Computed values

r2SCAN-D4//PBE0-D3(BJ) gives the gas-phase reaction PH2(NiPr2) → PH2(NHiPr) + propene (remark: not checked against measurements) a ΔH_298K for the reaction of 62.8 kJ mol⁻¹.